Computed values

transition-state theory on r2SCAN+rVV10 run on amorphous Zn2SiO4, reaction Zn-O + CH3OH → Zn-OCH3 + H-O of one molecule with one Zn-O bond, at one 1.97 Å bond picked as typical, with the attacked Zn bonded to 4 O, and the leaving O to 1 Si and 2 Zn at angles of 117° and 130° to the bond (remark: not checked against measurements; a learned potential made the glass; other bonds change too; the search is unsure in glasses with a metal; rough, as the saddle's unstable mode wasn't resolved; leaves out any barrier to the bond's final parting; no tunnelling or back reaction) finished: lg k at 400 °C (rate constant k in s⁻¹, reactant molecule already beside the bond) = 1.0, lg k at 900 °C (rate constant k in s⁻¹, reactant molecule already beside the bond) = 6.0